DFT results

With r2SCAN+rVV10, we obtain for ordered Mg$_{0.75}$Zn$_{0.25}$S (P$\bar{4}$3m, #215) a density of 2.55 g/cm³, an energy above competing phases of 56 meV/atom and a cohesive energy of 3.89 eV/atom.
With DFT (r2SCAN), we obtain for Ga$_{2}$Sc$_{4}$O (I4/mmm, #139) a resistivity at 300 K of a square wire 8 nm wide in r2SCAN, with any correction for spin-orbit coupling of 111.8 μΩ cm, a Drude lifetime of the electrons at 300 K of 31.5 fs, a phonon-limited resistivity at 77 K by Ziman's formula in r2SCAN, with any correction for spin-orbit coupling of 9.11 μΩ cm, a plasma energy in r2SCAN of 1.56 eV, a rise of the phonon-limited resistivity with temperature at 300 K in r2SCAN, with any correction for spin-orbit coupling of 0.371 % per K and a ratio of the highest to the lowest resistivity by direction in r2SCAN, with any correction for spin-orbit coupling of 1.31.
Calculations on HgY$_{2}$O$_{4}$ (C2/m, #12) with hybrid DFT (HSE06) yield a calculated band gap of 3.72 eV.
With hybrid DFT (HSE06), we obtain for MnBaPF (P4/nmm, #129) a birefringence at 248 nm on HSE06's bands of 0.440 and a refractive index at 248 nm on HSE06's bands of 2.12.
With DFT (r2SCAN), we obtain for Ca4MnO5 (R-3m) (temperature: 300, grain: 50) (remark: without scattering by spins) a lattice thermal conductivity in its best direction at 300 K by the Boltzmann equation in r2SCAN of 6.45 W/(m K), a mean lattice thermal conductivity with one isotope of each element at 300 K by the Boltzmann equation in r2SCAN of 5.52 W/(m K), a lattice thermal conductivity along a at 300 K by the Boltzmann equation in r2SCAN of 6.45 W/(m K), a lattice thermal conductivity along b at 300 K by the Boltzmann equation in r2SCAN of 6.45 W/(m K) and a lattice thermal conductivity along c at 300 K by the Boltzmann equation in r2SCAN of 3.46 W/(m K).
Calculations on Sc$_{3}$YO$_{6}$ (P2$_{1}$/m, #11) with hybrid DFT (HSE06) yield a lattice thermal conductivity along a at 300 K by the Boltzmann equation in HSE06 of 4.63 W/(m K), a lattice thermal conductivity along b at 300 K by the Boltzmann equation in HSE06 of 8.73 W/(m K), a lattice thermal conductivity along c at 300 K by the Boltzmann equation in HSE06 of 5.42 W/(m K), a free path beyond which half of the heat is carried at 300 K by the Boltzmann equation in HSE06 of 15.8 nm, a mean lattice thermal conductivity with one isotope of each element at 300 K by the Boltzmann equation in HSE06 of 6.34 W/(m K) and a share of the heat-carrying phonons' scattering that is by four-phonon collisions at 300 K by the Boltzmann equation in HSE06 of 4.4 %.
Calculations on Gd$_{2}$Si$_{2}$O$_{7}$ (gadolinium pyrosilicate) (P$\bar{1}$, #2) with HSE06, on the structure from r2SCAN yield an electronic permittivity of 3.25.
With DFT (r2SCAN), we obtain for Fe$_{4}$Ge$_{3}$As (Pm, #6) a net magnetic moment of 0.00 μB per atom.